DFT results

* clean a-InGaZnO4 slab, surface Zn atom (bonded to 3 O, and to Cl of the adsorbate; 1.7 Å below the adsorbate-free surface's top heavy atom) beside intact adsorbed GaCl3, at a coverage of 0.86/nm²: PBEsol ΔSCF on r2SCAN+rVV10 geometries (remark: its lab check passed, but had no case like this; one small patch, and a learned potential made the glass; partly dissociated, with a bond stretched by over 18%) ΔBE(Zn 2p3/2) vs. the substrate peak 0.41 eV
* bare wurtzite ZnO(10-10), surface Zn atom (bonded to 3 O, and to Cl of the adsorbate; level with the adsorbate-free surface's top heavy atom; one of 4 alike) beside the adsorbed product of the step HfCl4 → HfCl3* + Cl*, coverage 0.75 per nm²: r2SCAN ΔSCF on r2SCAN+rVV10 geometries (remark: its lab check passed, but had no case like this; the product may have lower forms) ΔBE(Zn 2p3/2) vs. the substrate peak 0.41 eV, initial-state term of ΔE_B(Zn 2p3/2) relative to the substrate line 0.37 eV, screening component of the substrate-referenced zinc 2p3/2 binding-energy shift 0.04 eV